Computed values

crystal	space group	system	functional	remark	result
RuZnO₄	P2/c	(001) slab, film thickness 5.0 Å	optPBE-vdW	-	E_vac − E_F 5.81 eV
Sc4AsSe4	I4/m	(110) surface, 18.0 Å film	HSE06	doubtful: it includes the strain energy of another functional's geometry	surface energy γ 0.90 J/m^2
ordered MgAl₀.₅Ga₁.₅O₄	Cm	-	r²SCAN	-	direction-averaged optical dielectric constant 3.404; direction-averaged n(0) 1.845
columbium	-	slab cut parallel to the (001) plane, thickness ≈ 14 Å, Ti substituted for the outermost Nb	HSE06	-	computed bandgap energy 0.00 eV
YCo₂In	Pmma	indium-site silver (Ag_In), 1 of 8 replaced	HSE06	-	electronic DOS in a window of about ±0.4 eV centered on the Fermi energy 0.315 states/eV per atom; spin polarization near E_F 24.28 %; max. atomic spin moment m_s 2.154 Bohr magnetons
CoPt₂Ge₄	C2/m	(010) slab, film thickness 8.3 Å	r²SCAN	-	computed bandgap energy 0.00 eV
HfTe	P6̄m2	neutral hafnium self-interstitial (Hfᵢ), 36-atom host supercell	r²SCAN	-	maximum atomic displacement in the host lattice 0.435 Å
TaCo₃	P6₃/mmc	cobalt-site copper (Cu_Co), 1 of 18 replaced	HSE06	doubtful: it includes the strain energy of another functional's geometry	ΔE_sub -0.12 eV
BaBi2O4	C2/m	sheet, 2 layers	rev-vdW-DF2	-	conduction band minimum below the vacuum level 1.89 eV
BaInTaO5	C2/c	-	r²SCAN	-	electron effective mass 0.46 mₑ
ordered In₀.₁₂₅Ga₀.₆₂₅Al₀.₂₅As	R3m	neutral arsenic vacancy defect (Vac_As) (site 5 of 8), 48-atom host supercell	HSE06	doubtful: a hybrid seldom loses a moment, so this one has probably kept a false state from its start	computed widest DOS gap near the Fermi level E_F 0.798 eV; computed energy gap between occupied and unoccupied states 0.000 eV; M_tot per cell 0.000 Bohr magnetons; max. atomic spin moment m_s 0.000 Bohr magnetons
Zr₅TiC₆	C2/m	(100) slab, film thickness 13.8 Å	HSE06	doubtful: it includes the strain energy of another functional's geometry	surface energy γ 1.63 J/m^2